DFT results

According to r²SCAN+rVV10, a parallel bilayer of WS2 sliding from AbA BcB to AbA CaC stacking (at +2% biaxial strain, sites lettered from the bottom, anions in capitals) (remark: not checked against measurements) has a lattice constant (fixed at the lone layer's with this strain) of 3.237 Å, a change in the electrostatic potential step (vacuum above minus below) of 118.1 mV, a switchable 2D polarization (half the magnitude of the change in the vertical dipole per area) of 0.523 pC/m, an interlayer binding energy of 20.99 meV/Å², a sliding barrier of 14.93 meV per unit cell and a sliding barrier per area of 1.645 meV/Å².
According to rev-vdW-DF2, a 4-layer stack of InSe in AbbA CaaC AbbA BccB stacking (anion positions in capital letters, lowest atomic plane first) (remark: not checked against measurements) has a lattice constant (fixed at the lone layer's) of 4.035 Å, an interlayer binding energy (per interface) of 15.86 meV/Å², an electrostatic potential step (vacuum above minus below) of -6.1 mV and an out-of-plane 2D polarization (positive upward) of -0.054 pC/m.
According to r²SCAN+rVV10, a 4-layer stack of BN in Ab Bc Ca Ab stacking (anion positions in capital letters, lowest atomic plane first) has a lattice constant (fixed at the lone layer's) of 2.498 Å, an electrostatic potential step (vacuum above minus below) of 362.4 mV and an out-of-plane 2D polarization (positive upward) of 3.209 pC/m.
According to optB86b-vdW, 4L MoS2 in the AbA/CaC/AbA/BcB stacking sequence (anion positions in capital letters, lowest atomic plane first) (remark: not checked against measurements) has a lattice constant (fixed at the lone layer's) of 3.161 Å, an interlayer binding energy (per interface) of 25.21 meV/Å², an electrostatic potential step (vacuum above minus below) of -59.6 mV and an out-of-plane 2D polarization (positive upward) of -0.528 pC/m.
At the r²SCAN+rVV10 level, a two-dimensional α-type In2Se3 monolayer (subjected to -1% biaxial strain, after structural optimization of a polar input geometry, tetracoordinate metal beneath hexacoordinate metal) (remark: not checked against measurements; another form is lower than the polar one) shows a lattice constant of 3.991 Å, a thickness between its outer atomic planes of 6.80 Å, a height of the middle anion above the metals' mean of 0.405 Å, an out-of-plane 2D polarization (positive upward) of -12.20 pC/m, an electrostatic potential step (vacuum above minus below) of -1.378 V and a mean in-plane 2D stress (positive if tensile) of -1.09 N/m.
At the r²SCAN+rVV10 level, a 3-layer stack of H-MoTe2 in AbA CaC AcA stacking (anion positions in capital letters, lowest atomic plane first) shows a lattice constant (fixed at the lone layer's) of 3.536 Å.
At the r²SCAN+rVV10 level, an antiparallel bilayer van der Waals heterostructure of SnS2 on HfS2 switching from the AbC AcB to the AbC BaC state by sliding (site order bottom to top, uppercase = anion, coherently strained layers) (remark: not checked against measurements) shows a lattice constant of 3.641 Å, a biaxial strain of the HfS2 layer of 0.38 %, a biaxial strain of the SnS2 layer of -0.39 %, a change in the electrostatic potential step (vacuum above minus below) of -47.2 mV, a switchable 2D polarization (half the magnitude of the change in the vertical dipole per area) of 0.209 pC/m and an interlayer binding energy (in AbC AcB stacking) of 16.24 meV/Å².
At the optB86b-vdW level, a MoSe2/MoSe2/WSe2 trilayer (bottom to top) with AbA BaB AcA stacking (site order bottom to top, uppercase = anion, coherently strained layers) (remark: not checked against measurements) shows a lattice constant of 3.293 Å, an interlayer binding energy (per interface) of 25.07 meV/Å², an electrostatic potential step (vacuum above minus below) of -10.8 mV and an out-of-plane 2D polarization (positive upward) of -0.096 pC/m.
At the r²SCAN+rVV10 level, a stack of 4 MoSe2 monolayers arranged as AbA CaC AcA CaC (anion positions in capital letters, lowest atomic plane first) shows a lattice constant (fixed at the lone layer's) of 3.302 Å.
According to r²SCAN+rVV10, a parallel bilayer of PtSe2 sliding from AbC AbC to AbC BcA stacking (anion positions in capital letters, lowest atomic plane first) has a lattice constant (fixed at the lone layer's) of 3.687 Å.
According to r²SCAN+rVV10, a bilayer of α-In2Se3-type Ga2Se3 (fourfold side down) sliding from AbBcA BcCaB to AbBcA CaAbC stacking (anion positions in capital letters, lowest atomic plane first) has a lattice constant (fixed at the lone layer's) of 3.776 Å.
According to rev-vdW-DF2, an antiparallel bilayer of HfS2 sliding from AbC AcB to AbC BaC stacking (under a vertical pressure of 8 GPa, sites lettered from the bottom, anions in capitals) (remark: not checked against measurements) has a lattice constant (fixed at the lone layer's) of 3.617 Å, a change in the electrostatic potential step (vacuum above minus below) of -15.6 mV, a switchable 2D polarization (half the magnitude of the change in the vertical dipole per area) of 0.069 pC/m, a 2D elastic constant C11 of one layer of 83.9 N/m and a 2D elastic constant C12 of one layer of 14.4 N/m.
At the rev-vdW-DF2 level, a stack of MoS2, WS2 and WS2 (bottom to top) in AbA BcB CaC stacking (site order bottom to top, uppercase = anion, coherently strained layers) (remark: not checked against measurements) shows a lattice constant of 3.168 Å, an interlayer binding energy (per interface) of 22.42 meV/Å², an electrostatic potential step (vacuum above minus below) of -86.6 mV and an out-of-plane 2D polarization (positive upward) of -0.767 pC/m.
According to optB86b-vdW, a 6-layer stack of WSe2 in AbA BcB AbA BcB AbA BcB stacking (sites lettered from the bottom, anions in capitals) (remark: not checked against measurements) has a lattice constant (fixed at the lone layer's) of 3.297 Å, an interlayer binding energy (per interface) of 24.84 meV/Å², an electrostatic potential step (vacuum above minus below) of -50.8 mV and an out-of-plane 2D polarization (positive upward) of -0.450 pC/m.
According to LDA, α-In2Se3-like monolayer Ga2S3 (subjected to -1% biaxial strain, after structural optimization of a polar input geometry, tetracoordinate metal beneath hexacoordinate metal) (remark: not checked against measurements) has a lattice constant of 3.519 Å, a thickness between its outer atomic planes of 5.91 Å, a height of the middle anion above the metals' mean of 0.331 Å, an out-of-plane 2D polarization (positive upward) of -13.61 pC/m, an electrostatic potential step (vacuum above minus below) of -1.537 V and a mean in-plane 2D stress (positive if tensile) of -1.62 N/m.
According to optB86b-vdW, a stack of α-In2Se3-type In2S3 (fourfold side up), α-In2Se3-type In2S3 (fourfold side down) and α-In2Se3-type In2S3 (fourfold side down) (bottom to top) in AcBbA BaAcB AbBcA stacking (anion positions in capital letters, lowest atomic plane first) (remark: not checked against measurements) has a lattice constant (fixed at the lone layer's) of 3.882 Å.
At the optB86b-vdW level, an antiparallel bilayer of ZrSe2 sliding from AbC AcB to AbC BaC stacking (at +4% biaxial strain, sites lettered from the bottom, anions in capitals) (remark: not checked against measurements) shows a lattice constant (fixed at the lone layer's with this strain) of 3.914 Å, a change in the electrostatic potential step (vacuum above minus below) of -94.6 mV, a switchable 2D polarization (half the magnitude of the change in the vertical dipole per area) of 0.419 pC/m, a 2D elastic constant C11 of one layer of 52.7 N/m and a 2D elastic constant C12 of one layer of 5.8 N/m.
According to rev-vdW-DF2, an antiparallel bilayer of GaSe-type AlS on H-MoTe2 sliding from AbA BaaB to AbA CbbC stacking (site order bottom to top, uppercase = anion, coherently strained layers) (remark: not checked against measurements) has a lattice constant of 3.545 Å, a change in the electrostatic potential step (vacuum above minus below) of 43.5 mV and a switchable 2D polarization (half the magnitude of the change in the vertical dipole per area) of 0.193 pC/m.
At the LDA level, a bilayer of MoSSe (S-Mo-Se from the bottom) on MoSSe (Se-Mo-S from the bottom) sliding from AbA BaB to AbA CbC stacking (anion positions in capital letters, lowest atomic plane first) (remark: not checked against measurements) shows a lattice constant (fixed at the lone layer's) of 3.182 Å, a sliding barrier (out of AbA BaB stacking) of 24.61 meV per unit cell, a sliding barrier per area (out of AbA BaB stacking) of 2.808 meV/Å², a sliding barrier (out of AbA CbC stacking) of 9.77 meV per unit cell and a peak interlayer shear stress (out of AbA BaB stacking) of 636 MPa.